Simulation summary

amorphous SiO2 slab with an areal density of 4.1 OH per nm², etch step (*O)2SiF2 + HF(g) + NH3(g) → (*O)SiF3 + *OH + NH3(g) (HF breaking the Si-O back bond, with NH3 as the proton's relay; once the site has reacted with 1 HF), 1.45 nm² cell, Si site starting with 1.57 and 1.58 Å bonds to F and 1.59 and 1.61 Å bonds to O by r²SCAN+rVV10 (remark: one patch of a glass that a learned potential made; one site of one small amorphous model; the surface is metastable, as it has a lower form) => zero-point correction to the activation barrier from the adsorbed state -0.02 eV, zero-point correction to the apparent activation barrier, measured from the separated reactants 0.15 eV, zero-point correction to the co-adsorption energy of both molecules before reaction 0.17 eV, ZPE(separated products) − ZPE(separated reactants) 0.09 eV
Cl-terminated Si(100)-(2×1) (one Cl per dimer atom), etch step (*O)(*Si)(*SiCl)SiCl + Cl2(g) → (*O)(*Si)SiCl2 + *SiCl2 (Cl2 breaking the Si-Si dimer bond; O inserted in one of its back bonds), computational cell spanning 1.18 nm² in the surface plane by r²SCAN+rVV10 => ZPE correction to the activation energy from the adsorbed state -0.02 eV, ZPE(TS) − ZPE(separated reactants) 0.00 eV, change in zero-point energy upon adsorption, before reaction 0.01 eV
Si0.5Ge0.5(100)-2×1 capped with one F per dimer atom, etch step F(g) → F (on its neighbour Si), with the surface's Si-Si parted (the first reaction of F• near the Ge-Si dimer bond of (*Ge)2(*SiF)GeF), simulation cell with a 1.22 nm² cross-section parallel to the surface by r²SCAN+rVV10 (remark: its electronic state is in doubt; one random arrangement of the alloy; the etchant has already bound at the start; the saddle may be that of another motion) => ZPVE correction to the energy barrier measured from the first point of the pathway -0.02 eV, zero-point correction to the apparent activation barrier, measured from the separated reactants 0.03 eV
Ru(0001), with a quarter layer of O in hcp hollows (2×2), reaction Ru(EtCp)2 → C14H17Ru* + H* (dissociative adsorption), 1.01 nm² cell by r²SCAN+rVV10 => zero-point energy correction to the activation energy from the adsorbed state -0.16 eV, ΔZPE of the transition state relative to the separated reactants -0.17 eV, change in zero-point energy on adsorption, before reaction -0.01 eV, change in the product's energy relative to the separated reactants on including ZPE -0.13 eV
otherwise clean Si(001)-2×1, with one C atom just under the site, reaction SiH2Cl* → SiH2* + Cl* (decomposition of an adsorbed fragment; the group's Cl moves to a surface Si atom that is two bonds from its site, and its Si atom bonds to a surface Si atom that is two bonds from its site) at the two atoms of one dimer (Si-SiH2Cl and Si-Cl), 2.36 nm² cell by r²SCAN+rVV10 (remark: other bonds change too) => zero-point correction to the activation barrier -0.05 eV
β-Si3N4(0001) with 6.0 × 10¹⁴ Cl/cm² and 6.0 × 10¹⁴ NH/cm², etch step (*N)2(*NH)SiCl + H2O(g) → (*N)2(*NH)Si(OH) + HCl(g) (H2O replacing Cl), computational cell spanning 1.50 nm² in the surface plane by r²SCAN+rVV10 => ZPE correction to the activation energy from the adsorbed state 0.05 eV, ZPE(TS) − ZPE(separated reactants) 0.09 eV, change in zero-point energy upon adsorption, before reaction 0.04 eV, zero-point vibrational energy (ZPVE) correction to the reaction energy, with reactants and products at infinite separation -0.04 eV
monoclinic HfO2(001) with a bridging hydroxyl coverage of 7.6 OH/nm², reaction O-H* + Sn(NMe2)4 → O-Sn(NMe2)3* + HNMe2 (first ligand exchange), cell cross-section 1.06 nm² parallel to the surface by r²SCAN+rVV10 (remark: crowded by its periodic images) => zero-point energy correction to the activation energy from the adsorbed state -0.05 eV, ΔZPE of the transition state relative to the separated reactants -0.05 eV
Ge(111) with one Cl bonded to every outermost Ge atom, etch step (*Ge)3GeCl + Cl(g) → (*Ge)2GeCl2 + *Ge• (Cl• breaking the Ge-Ge back bond), simulation cell with a 1.25 nm² cross-section parallel to the surface by r²SCAN+rVV10 (remark: its electronic state is in doubt; the saddle may be that of another motion) => zero-point correction to the activation barrier (from an intermediate) -0.04 eV